Calculated properties

optB88-vdW run on BiZnZr [I4/mmm, tetragonal] finished: N(E) within ~0.2 eV of EF = 0.520 states/eV per atom
DFT-LDA run on A15 Cr3Ge, under biaxial strain of -4.5% in the (111) plane finished: N(E) within ~0.2 eV of EF = 0.729 states/eV per atom
r2SCAN meta-GGA run on InCu2BaS4 [I-42m, tetragonal] finished: N(E) within ~0.2 eV of EF = 0.417 states/eV per atom
HSE06 hybrid DFT run on AuLuSi [P63mc, hexagonal], same cell size and shape as LaAuSi (remark: doubtful) finished: N(E) within ~0.2 eV of EF = 0.366 states/eV per atom
DFT-LDA run on Zn2InTi3 [P4/mmm, tetragonal] finished: N(E) within ~0.2 eV of EF = 1.003 states/eV per atom
DFT (PBEsol) run on CuNiCoTa [Pmmm, orthorhombic] finished: N(E) within ~0.2 eV of EF = 1.334 states/eV per atom, mean Fermi speed = 1.884 10⁵ m/s, Hill shear modulus = 41.87 GPa, VRH Young's modulus = 118.4 GPa, Poisson's ratio (Voigt–Reuss–Hill average) = 0.414, longitudinal sound speed in the polycrystalline material = 4.811 km s⁻¹
AM05 run on RuZr2Si2 [Immm, orthorhombic], uniaxial strain ε = +1% along [001] finished: N(E) within ~0.2 eV of EF = 0.563 states/eV per atom, elastic strain energy = 1.448 meV/atom, σ_uniaxial (tensile > 0) = 2.792 GPa
HSEsol run on Ir7V [Fm-3m, cubic] finished: N(E) within ~0.2 eV of EF = 0.611 states/eV per atom, Hill shear modulus = 282.8 GPa, VRH Young's modulus = 688.5 GPa, stiffness matrix element C11 = 690.2 GPa, stiffness matrix element C12 = 263.8 GPa, stiffness matrix element C44 = 341.6 GPa
r2SCAN+rVV10 run on MoNi [Pmma], on the lattice of MoPt finished: N(E) within ~0.2 eV of EF = 1.000 states/eV per atom, mean Fermi speed = 2.919 10⁵ m/s
rev-vdW-DF2 run on Nb3Se2Te4 [P3m1, trigonal] finished: N(E) within ~0.2 eV of EF = 1.055 states/eV per atom
r2SCAN+D3(BJ)-ATM run on rhombohedral Sb [R-3m], -1% biaxial strain in the (11-20) plane (remark: doubtful: the k-mesh, or the interpolation on it, may be too coarse) finished: N(E) within ~0.2 eV of EF = 0.058 states/eV per atom
r2SCAN+SOC run on Ga4BP4Sb [R3m, rhombohedral], pressure: 3 GPa finished: N(E) within ~0.2 eV of EF = 0.098 states/eV per atom
DFT-LDA run on Ga4N3As [P3m1, trigonal], under uniaxial strain of +3% in the [1-100] direction, other dimensions fixed finished: N(E) within ~0.2 eV of EF = 0.095 states/eV per atom
DFT (PBEsol) run on Mo4InC2As [P-6m2] finished: N(E) within ~0.2 eV of EF = 0.589 states/eV per atom, Hill shear modulus = 80.28 GPa, VRH Young's modulus = 213.0 GPa, stiffness matrix element C11 = 297.9 GPa, stiffness matrix element C12 = 118.2 GPa, stiffness matrix element C13 = 175.2 GPa
vdW-DF-cx run on Zr3Co [Cmcm] finished: N(E) within ~0.2 eV of EF = 1.233 states/eV per atom
HSE06 hybrid DFT run on ZnTiSc [P4/nmm, tetragonal] finished: N(E) within ~0.2 eV of EF = 0.367 states/eV per atom
WC run on Ta2NbGe6 [C222] finished: N(E) within ~0.2 eV of EF = 0.400 states/eV per atom
HSE06 hybrid DFT run on AgNb8 [I4/mmm, tetragonal], +1% (001) biaxial strain, out-of-plane dimension fixed finished: N(E) within ~0.2 eV of EF = 0.779 states/eV per atom, elastic strain energy = 4.133 meV/atom, mean in-plane stress σ∥ (positive = tensile) = 3.589 GPa
DFT (PBEsol) run on CaRh3InGe [P-6m2] finished: N(E) within ~0.2 eV of EF = 0.579 states/eV per atom, Hill shear modulus = 47.93 GPa, VRH Young's modulus = 128.0 GPa, stiffness matrix element C11 = 156.0 GPa, stiffness matrix element C12 = 87.76 GPa, stiffness matrix element C13 = 121.3 GPa
optB86b-vdW run on PbHfS3Te [P3m1, trigonal] finished: N(E) within ~0.2 eV of EF = 0.398 states/eV per atom
r2SCAN meta-GGA run on ZnMo [P21/m, monoclinic] finished: N(E) within ~0.2 eV of EF = 0.410 states/eV per atom, mean Fermi speed = 4.430 10⁵ m/s, Drude ħω_p (rms average over x, y and z) = 4.284 eV, (ρλ)_avg over directions = 14.86 10⁻¹⁶ Ω m²
HSE06 hybrid DFT run on Ge4SnC3 [P3m1, trigonal] finished: N(E) within ~0.2 eV of EF = 0.097 states/eV per atom
DFT (PBEsol) run on MgMoRuIr [F-43m] finished: N(E) within ~0.2 eV of EF = 1.228 states/eV per atom, mean Fermi speed = 2.139 10⁵ m/s, stiffness matrix element C11 = 227.1 GPa, stiffness matrix element C12 = 243.1 GPa, stiffness matrix element C44 = 99.70 GPa
rSCAN run on LiYAuGa [F-43m] finished: N(E) within ~0.2 eV of EF = 0.493 states/eV per atom
N12 run on CuMo [Pmma, orthorhombic], same cell size and shape as MoPt finished: N(E) within ~0.2 eV of EF = 0.822 states/eV per atom, mean Fermi speed = 3.739 10⁵ m/s
MS2 run on AuAgNa2Se2 [P-6m2, hexagonal] finished: N(E) within ~0.2 eV of EF = 0.036 states/eV per atom
DFT (PBEsol) run on AlZn2 [C2/m, monoclinic] finished: N(E) within ~0.2 eV of EF = 0.303 states/eV per atom
HSEsol run on Cr2Mn3Al [P4/mmm], +3% biaxial strain in the (001) plane finished: N(E) within ~0.2 eV of EF = 0.167 states/eV per atom, elastic strain energy = 36.77 meV/atom, mean in-plane stress σ∥ (positive = tensile) = 17.42 GPa
r2SCAN meta-GGA run on MoSi2-type Au2Al [I4/mmm], +0.8% uniaxial strain along [110] finished: N(E) within ~0.2 eV of EF = 0.228 states/eV per atom, mean Fermi speed = 12.20 10⁵ m/s, elastic strain energy = 0.366 meV/atom, σ_uniaxial (tensile > 0) = 0.840 GPa
optB88-vdW run on Ni2Al3 [Immm, orthorhombic], under biaxial strain of +1% in the (100) plane finished: N(E) within ~0.2 eV of EF = 0.430 states/eV per atom
mBEEF run on SnInSb2 [Cmmm, orthorhombic] finished: N(E) within ~0.2 eV of EF = 0.577 states/eV per atom, mean Fermi speed = 8.614 10⁵ m/s
r2SCAN meta-GGA run on Ta2B [R3m], on the lattice of Zr2B finished: N(E) within ~0.2 eV of EF = 0.851 states/eV per atom, Drude ħω_p (rms average over x, y and z) = 3.000 eV, intraband plasma energy for polarisation parallel to the basal plane = 3.370 eV, c-axis Drude plasma frequency = 2.068 eV, (ρλ)_avg over directions = 14.42 10⁻¹⁶ Ω m², in-plane ρ0 × λ (⊥ c) = 11.75 10⁻¹⁶ Ω m²